First-principles data

orthorhombic V5Si (space group Cmmm), (100) slab, 8.1 Å thick layer by r2SCAN+D3(BJ) -> work function 4.91 eV
tetragonal Ga6Sn (space group P4/nbm), (101) slab, 11.8 Å thick layer by mBEEF (remark: doubtful) -> work function 4.34 eV
Mg3Y3Ir2Au, film with its surfaces parallel to the (10-10) planes, thickness: approx. 13 Å, indexing: ordered cell, substitution: Sc for outermost Y by r2SCAN meta-GGA -> work function 3.25 eV
CoNi2Al2 (space group R-3m), (0001) surface, 9.7 Å film by r2SCAN+rVV10 -> work function 4.80 eV
Nb2MoZn (space group P4/mmm), (110) surface, 11.5 Å film by optB86b-vdW -> work function 4.83 eV
monoclinic PdAuAg (space group C2), (100) slab, 9.2 Å thick layer by optB88-vdW -> work function 5.23 eV
Mg2Pd4Sn3, (001) film, about 9 Å thick ({0001} on the underlying hexagonal axes), with Si for the outermost Sn by MVS (remark: doubtful) -> work function 5.08 eV
tetragonal ScTa2Ga4 (space group I4/mmm), (101) slab, 12.6 Å thick layer by r2SCAN-L -> work function 4.47 eV
rhombohedral Li2IrCl6 (space group R-3), atomically thin sheet, 2 monolayers by rMS-RPBEl -> work function 6.82 eV
tetragonal Ca2FeO3Br (space group P4/nmm), atomically thin sheet, 1 monolayer by BEEF-vdW (remark: not the ground state) -> work function 5.33 eV
tetragonal CaRuCuSi2 (space group I-4m2), (100) slab, 11.9 Å thick layer by HSE03 -> work function 3.95 eV
Y3Cu2 (space group Cmmm), (100) surface, 8.9 Å film by DFT-LDA -> work function 3.40 eV